Simulation summary

When SrCuGe3 (I4mm) is calculated with HSE, the lowest optical phonon at the zone centre (negative if imaginary) is 93.66 cm⁻¹. When open-framework Si (Si24) (Cmcm) (-1% equibiaxial strain in (010)) is calculated with GFN1-xTB (tight binding), the lowest optical phonon at the zone centre (negative if imaginary) is 43.77 cm⁻¹. When L11 PtAg (R3̄m) is calculated with GGA-PBEsol (remark: without LO-TO splitting), the highest zone-center phonon is 194 cm-1. We ran TM on BaMgPt₂Si (I4̄m2) and found that its volume is 21 Å³/atom. We ran HSE on Hf₂SiO (P6₃/mmc) (+1.5% equibiaxial strain in (0001)) and found that its energy relative to the unstrained cell is 5.140 meV/atom and its mean in-plane stress, positive in tension is 3.471 GPa. We ran GGA-PBEsol on HfTiGe2Si2 (C2) and found that its resistivity at 300 K is 13 μΩ cm. We ran MS-B86bl on Be₂Ta (P6/mmm) (in the Be₂Zr lattice) and found that its density of states within about 0.2 eV of the Fermi level is 0.394 states/eV per atom and its mean Fermi velocity is 4.898 10⁵ m/s. We ran r²SCAN-L on La2Ni3Ge (P-6m2) and found that its density of states within about 0.2 eV of the Fermi level is 0.677 states/eV per atom. When In4Te2SeS (R3m) is calculated with HISS, the calculated smallest direct gap is 1.272 eV. We ran GGA-PBEsol on Ta₃VPt₄ (I4/mmm) and found that its formation energy is -0.6 eV/atom. We ran LDA on SrHgAsH (P3m1) and found that its formation energy is -0.6 eV/atom. When MgRuNi₂C (P4/mmm) is calculated with HSE, the calculated band gap is 0.0 eV. When LuB₂C₂ (I4/mcm) is calculated with PET-MAD-S 1.6 (machine-learned potential) (remark: without LO-TO splitting), the highest zone-center phonon is 1248 cm-1. When AgCuAl₂Te₄ (I4̄2m) is calculated with LAK, the calculated smallest direct gap is 1.147 eV. When Sc₂CrAuC (P4/mmm) (at 4 GPa) is calculated with PET-OMat-S (machine-learned potential), the lowest optical phonon at the zone centre (negative if imaginary) is 92.26 cm⁻¹. We ran r²SCAN on HfVCN (P6̄m2) (remark: doubtful: two programs disagree under PBEsol) and found that its density is 10.26 g/cm³. When α-quartz GeO₂ (P3₁21) (-1.5% equibiaxial strain in (0001)) is calculated with LDA, the energy relative to the unstrained cell is 1.440 meV/atom and the mean in-plane stress, positive in tension is -1.278 GPa. When BaSbBi (Cmmm) (at 4.5 GPa) is calculated with HSE, the calculated band gap is 0.0 eV. We ran LDA on Bi2Se5 (C2/m) and found that its lowest optical phonon at the zone centre (negative if imaginary) is -42.35 cm⁻¹. When TaAu (P4/nmm) (ε = +2.4% along [100], all other strain components zero) is calculated with r²SCAN, the density of states within about 0.2 eV of the Fermi level is 0.710 states/eV per atom, the mean Fermi velocity is 5.422 10⁵ m/s, the energy relative to the unstrained cell is 9.140 meV/atom and the uniaxial stress, positive in tension is 6.045 GPa. When In₄BNP₄ (Cm) is calculated with HSE, the formation energy is -0.1 eV/atom. When Hg₃STe₂ (Imm2) (in the Cd₃STe₂ lattice) is calculated with GGA-PBEsol, the calculated band gap is 0.0 eV. We ran rVV10 on CaMnBr5Cl (P1) and found that its electron effective mass is 0.95 m_e. When CoNi₅Mg₂C₂ (I4/mmm) is calculated with SevenNet-0 (machine-learned potential), the formation energy is -0.2 eV/atom. When CdMgSSe (Cm) is calculated with PET-OMat-S (machine-learned potential), the lowest optical phonon at the zone centre (negative if imaginary) is 38.51 cm⁻¹. When ordered Mg₀.₇₅Zn₀.₂₅O (P6̄m2) (+1.5% equibiaxial strain in (0001)) is calculated with DSH, the calculated smallest direct gap is 6.010 eV. We ran r²SCAN on NbTiZnIn (P4mm) (in the HfTiZnIn lattice) and found that its resistivity at 300 K is 29 μΩ cm. When ordered Sb₂Te₁.₂₅S₁.₇₅ (Pm) is calculated with rVV10, the electron effective mass is 0.26 m_e. We ran GGA-PBEsol on MgY₂Sc (P4/mmm) (remark: doubtful: it relaxed to a cell whose proportions differ from the given one's by over 8%) and found that its elastic constant C13 is 40.52 GPa, its elastic constant C33 is 45.93 GPa, its elastic constant C44 is 35.24 GPa, its Drude plasma energy (mean over directions) is 2.726 eV, its Drude plasma energy (in the basal plane) is 2.877 eV and its Drude plasma energy (along c) is 2.393 eV. When Na2LiH2At (I4/mmm) is calculated with GGA-PBEsol, the volume is 18 Å³/atom. We ran GFN1-xTB (tight binding) on B₂NP (R3m) and found that its transverse speed of sound in a polycrystal is 7.444 km/s and its elastic Debye temperature is 1176 K. When Na2HgSiTe4 (I-42m) is calculated with MACE-MPA-0 (machine-learned potential) (remark: without LO-TO splitting), the highest zone-center phonon is 316 cm-1.